Relaxed structures from a DFT study of the reaction Si2Cl6* → 2 SiCl3* on Si-terminated Mo3Si(110) precovered with 5.9 Br per nm²

They can include metastable forms and reference structures, such as a clean host or a free molecule. Learned potentials proposed many of the starting structures, and made any amorphous part.

A slab (Br8Mo48Si24), relaxed in rev-vdW-DF2 with the first 32 atoms held:
80
Lattice="11.9807 0 0 -3.9936 11.2955 0 0 0 27.5" pbc="T T F"
Si 5.99 0 6
Si 9.984 1.412 6
Si 1.997 2.824 6
Si 5.99 4.236 6
Si -1.997 5.648 6
Si 1.997 7.06 6
Si 5.99 8.472 6
Si -1.997 9.884 6
Mo 0.499 0.706 6.865
Mo 3.494 0.706 6.865
Mo -0.499 3.53 6.865
Mo 8.486 3.53 6.865
Mo 4.493 6.354 6.865
Mo 7.488 6.354 6.865
Mo 0.499 9.178 6.865
Mo 3.494 9.178 6.865
Mo 7.987 0.706 7.729
Mo 5.99 2.118 7.729
Mo 3.994 3.53 7.729
Mo 1.997 4.942 7.729
Mo 0 6.354 7.729
Mo -1.997 7.766 7.729
Mo 7.987 9.178 7.729
Mo 5.99 10.589 7.729
Mo 1.498 2.118 8.594
Mo 10.483 2.118 8.594
Mo 6.489 4.942 8.594
Mo 9.485 4.942 8.594
Mo 2.496 7.766 8.594
Mo 5.491 7.766 8.594
Mo -1.498 10.589 8.594
Mo 1.498 10.589 8.594
Si 11.975 0.007 9.439
Si 3.995 1.416 9.44
Si 7.994 2.812 9.43
Si 0.01 4.241 9.429
Si 3.982 5.647 9.434
Si 7.973 7.07 9.436
Si -0.002 8.471 9.44
Si 4.003 9.88 9.436
Mo 6.56 0.785 10.325
Mo 5.421 3.45 10.318
Mo 2.551 3.603 10.323
Mo 1.444 6.277 10.329
Mo -1.443 6.442 10.317
Mo -2.571 9.105 10.328
Mo 9.431 0.586 10.367
Mo 6.551 9.298 10.371
Mo 2.003 0.712 11.146
Mo 0.006 2.124 11.142
Mo 9.989 3.545 11.078
Mo 7.983 4.933 11.123
Mo 5.975 6.325 11.092
Mo 3.991 7.767 11.125
Mo 2.001 9.188 11.15
Mo 0.005 10.6 11.089
Mo 4.368 2.001 12.135
Mo 7.574 2.309 12.075
Mo 0.389 4.769 12.102
Mo 3.612 5.085 12.13
Mo 8.397 7.56 12.08
Mo -0.369 7.906 12.098
Mo 4.317 10.338 12.255
Mo 7.671 10.849 12.258
Si 5.987 0.029 12.676
Si 9.988 1.444 12.663
Si 2.058 2.921 12.699
Si 5.926 4.168 12.684
Si -1.983 5.683 12.69
Si 1.938 7.035 12.706
Si 5.981 8.432 12.661
Si -1.984 9.87 12.671
Br 8.756 2.215 14.543
Br 7.173 7.628 14.545
Br 4.956 0.931 14.639
Br -0.661 4.942 14.628
Br 3.117 6.167 14.634
Br -0.966 8.906 14.609
Br 4.207 10.068 14.779
Br 7.789 11.09 14.786
